- CaLaRh (P3m1): r²SCAN+rVV10 L* 76, CIELAB red-green coordinate a* 2, CIELAB b* -1, CIE 1976 a,b chroma 2
- RbLuCoO3 (Cmcm): r²SCAN+U VB1–VB2 splitting in the spin channel of the VBM 0.13 eV
- C12H16N2O4S (C2): r²SCAN+rVV10 electron effective mass along the b axis 1.4 m₀, electron effective mass along the c axis 1.8 m₀, effective electron mass along a* 13 m₀
- Pd3Cu2Au4 (C2/m): r2SCAN ħω_p (intraband, unscreened) 6.03 eV, minimum principal-axis bare plasma energy ħω_p,min 5.68 eV, plasmonic quality factor −ε1/ε2 at 633 nm 0.51, αs (opaque sample) 34 %, light transmittance τv of a 10 nm layer 30 %, hyperbolic window width 0.00 eV
- ZnRu4Ti5 (P4/mmm): r2SCAN ħω_p 2.68 eV, Fermi-surface rms average of vF 4.24 ×10⁵ m/s, ρ0 × λ 32.6 ×10⁻¹⁶ Ω m², minimum plasma frequency 1.96 eV, ωp,max 2.98 eV, resistivity–mean free path product along the best axis 28.8 ×10⁻¹⁶ Ω m²
- La3Te4 (I-43d): r²SCAN+rVV10 volume-normalised absorption cross-section of a small spherical particle in water over 400–700 nm 5.5 μm²/μm³, volume-normalised absorption cross-section of a small spherical particle in water over 700–1350 nm 5.4 μm²/μm³
- Sn2Ni3Mg (P6/mmm): r2SCAN interband ε2 at 3 eV 8.5, interband ε2 at 5 eV 10
- VSn3Sr4O12 (Fmmm): r²SCAN+U O 2p electron count per atom (filled states) 5.2, barycentre of the filled part of the O 2p band referenced to the valence band edge Ev -3.42 eV
- Ba2FeSbSe5 (Pnma): r²SCAN+rVV10 electron effective mass along the b axis 2.2 m₀, electron effective mass along the c axis 8.9 m₀, effective electron mass in the a direction 49 m₀
- Rb3(B12H12)At (R-3m): r²SCAN shifted to the HSE06 gap+SOC refractive index extrapolated to infinite wavelength 1.79, electronic contribution to the dielectric constant 3.21, index of refraction at 589 nm 1.83, long-wavelength refractive-index anisotropy 0.010, birefringence Δn at 589 nm 0.012, Abbe coefficient 33
- Ce4Ni6Al23 (C2/m): r2SCAN maximum local spin magnetic moment μ_spin within a sphere 0.78 μB
- CoTa2O6 (P321): r²SCAN+U B/G 2.12, longitudinal wave velocity 6.50 km s⁻¹, vt 3.49 km s⁻¹, average elastic wave velocity vm 3.90 km s⁻¹, θD 521 K, minimum phonon thermal conductivity 1.5 W/(m K)
- Co3Fe5 (R-3m): r2SCAN μ0M 2.44 T, spin polarization at the Fermi level 12 %
- C12H8CdN10S2 (Aea2): r²SCAN+rVV10 E_form 0.07 eV per atom
- MoSnMnO6 (P42nm): r²SCAN+U Nv at room temperature 5.3e+20 per cm³, VB1–VB2 splitting in the spin channel of the VBM 0.00 eV, E_VBM − E_VBM(opposite spin) 0.92 eV
- Au5Cu5Pd2 (C2/m): r2SCAN mean net atomic charge of Pd from Bader analysis -0.14 e, mean net atomic charge of Cu from Bader analysis 0.30 e, mean net atomic charge of Au from Bader analysis -0.25 e